{"compound": "Al2Se5", "space_group": "I4/m", "system": "-0.5% (001) biaxial strain", "method": "DFT-r2SCAN", "strain energy Es [meV atom⁻¹]": 0.166, "average of the two in-plane principal stresses (tension taken as positive) [GPa]": -0.212}
{"compound": "Ni3CoLa4Ca2", "space_group": "Cm", "method": "DFT-r2SCAN", "minimum first-shell distance around Ca [angstrom]": 3.351, "maximum first-shell bond length around calcium [angstrom]": 3.484}
{"compound": "Cu5Os", "space_group": "Cmmm", "method": "MACE-MPA-0 (machine-learned potential)", "V/N [Å^3/atom]": 12.4}
{"compound": "wurtz-stannite CdCu2SiSe4", "system": "+1% uniaxial deformation along [100]", "method": "PET-OMat-S (machine-learned potential)", "V/N [Å^3/atom]": 23.1}